DFT results

Crystal  Space group  System  Functional  Remark  Result
amorphous Ta2O5 with 4.7 OH per nm²  -  (2,4-dimethylpentadienyl)(ethylcyclopentadienyl)ruthenium adsorbed, 1.27 nm² cell, gas at 10 Pa  transition-state theory on rev-vdW-DF2//r²SCAN+rVV10  not checked against measurements; one patch of a glass that a learned potential made; the slab has a lower form  log10 of the equilibrium fractional coverage by the intact molecule at 250 °C, ignoring reactions -4.0
the reaction SiFI3* → SiFI2* + I* on Ni/Si-terminated NiSi(111)  -  -  harmonic transition-state theory on RPBE//rev-vdW-DF2  -  300 °C reverse rate constant per site at unit coverages, log10(k/s⁻¹) -3.1; base-10 logarithm of the reactive sticking coefficient at 300 °C -9.7
NH2/OH/NH-terminated amorphous Si2N2O (1.7, 3.4 and 3.4 groups/nm², respectively)  -  band of the symmetric Si-N stretch of NH bonded to two Si (one mode per cell), 1.2 nm² cell  PBEsol  one small patch, and a learned potential made the glass  average length of the stretching bonds 1.723 Å
In-Zn-O in the amorphous phase (In:Zn at. ratio 1:3)  -  H atom (of a hydroxyl; nearest O at 0.988 and 2.70 Å; its O has Zn at 2.07 Å (which has 4 O), Zn at 2.13 Å (4 O), Zn at 2.24 Å (4 O)) at interstitial H (charge -1; as a hydroxyl; nearest metals Zn at 2.2 Å, Zn at 2.4 Å, Zn at 2.4 Å, Zn at 2.4 Å and Zn at 2.4 Å)  LAK on r²SCAN geometries  such values missed their lab check, which had only other elements; a learned potential made the glass; it may ionize in a larger cell; metals trap two of the electrons, and in HSE06 such forms are almost never as stable as charge +1  nuclear quadrupole coupling constant C_Q of ²H 0.237 MHz; asymmetry parameter η of the electric field gradient tensor 0.02
surface-fluorinated β-Ga2O3(010), 11.6 F nm⁻²  -  reaction Ga(CH3)* + 2 F* → Ga vacancy + GaF2(CH3)(g) at a top Ga atom (originally bonded to 3 F and 2 O), 1.37 nm² cell  rev-vdW-DF2//r²SCAN+rVV10  not checked against measurements; the surface is metastable, as it has a lower form  energy change on desorption of the etch product 3.69 eV
HfO2  Pca21  Si on Hf's site next to interstitial H, charge +1, C1 symmetry, atom: the defect's Si, with 6 O and 1 H as neighbours  r²SCAN  -  largest eigenvalue of the on-site force-constant matrix (all other atoms held fixed) 27.2 eV/Å²; self-force constant along the middle principal axis with the rest of the lattice frozen 22.4 eV/Å²; self-force constant along the softest principal axis with the rest of the lattice frozen 19.3 eV/Å²
polar orthorhombic ZrO2 containing Si on 12.5% of the cation sites in a planar arrangement, adjacent cation planes normal to the a axis being filled in turn  -  stress-free, Zr28Si4O64 cell, single domain, axis 1 the long one and 3 along the polarization as counted from fluorite  r²SCAN+rVV10  functionals disagree widely  clamped-ion piezoelectric stress constant e33 0.48 C/m²; internal-relaxation part of the piezoelectric stress coefficient e33 -2.03 C/m²
gas-phase reaction Hf(NMe2)3(OtBu) → Hf(NMe2)3(OH) + Me2C=CH2  -  -  CCSD(T)//PBE0-D3(BJ)  not checked against measurements  298 K reaction enthalpy 74.7 kJ mol⁻¹
ZnInGaO4  R3m  Mg(In) center, ordered model, charge -1, no free-carrier scattering, 1e20 defects/cm³  HSE06 (partly with r²SCAN force constants) + T-matrix and Boltzmann transport  the same calculation in r2SCAN missed its lab check on dopants that give free carriers; the defect's scattering is probably a little low; the real, disordered material conducts heat much less well  κL (⊥ c, 300 K) 25.7 W/m-K; κL ∥ c at 300 K 18.6 W/m-K
CH3O adsorbed on Ru(10-15)  -  -  rev-vdW-DF2  this method missed its lab check  formation energy referenced to gas-phase CH4, H2O and H2 -0.03 eV
unsupported w-AlN(0001) film (P6_3mc, 10 cation layers)  -  2×2 cell, with 3 × (OH⁻ added on the positive face and H⁺ added on the negative face) per 33 Å² cell  r²SCAN+rVV10  not checked against measurements  average bond length d_avg of O coordinated to 3 metal atoms at the surface with positive polarization charge 1.90 Å; mean net Bader charge of O coordinated to 3 metal atoms at the positive polar face -1.69 e
a shorted capacitor of polar (Pca21) HfO2 (001) between B-ended TiB2(0001) electrodes  -  8 cation planes thick, AlB2-type TiB2 strained to fit the film, abrupt single-domain model, polarization counted from cubic fluorite  PBEsol on r²SCAN+rVV10 geometries  the same calculation in HSE06 missed its lab check  electron SBH at the interface on the tail side of the polarization vector 2.18 eV; electron Schottky barrier height with polarization pointing toward the interface 2.65 eV; hole barrier height for polarization directed away from the interface 2.30 eV; p-type Schottky barrier with polarisation pointing towards the interface 1.84 eV
anatase TiO2 with 1 Dy for Ti and 1 F for O in 8 formula units  -  lowest arrangement found, stress-free, space group Cm  LDA  not checked against measurements; the anatase cell is probably only metastable; 4f levels left out  theoretical bandgap energy 2.11 eV
the reaction Co(tmeda)Cl2* → CoCl2* + tmeda* on Si-terminated CoSi2(111)  -  tmeda: tetramethylethylenediamine  optB88-vdW//rev-vdW-DF2  this method puts whole depositions too far uphill  energy of reaction with all species adsorbed separately -0.90 eV
TiSi2O6 with an amorphous structure  -  one H2 molecule, at one cell's lowest site, centred 3.01 Å from the nearest atom of the undisturbed glass, closest contact H to O 2.72 Å  PBE0-D3(BJ) on r²SCAN+rVV10 geometries  not checked against measurements; a learned potential made the glass  binding energy of the dissolved species in the host (free gas as zero, negative if bound) -0.17 eV
a free-standing (110) film of 3 cation layers cut from α-PbO2-type (Pbcn) TiO2  -  indexed on a 4.5 × 5.5 × 4.9 Å cell, bare  r²SCAN on r²SCAN+rVV10 geometries  not checked against measurements  specific surface energy (mean of both faces) 1.13 J/m²; absolute vacuum-level difference between the two surfaces 0.00 eV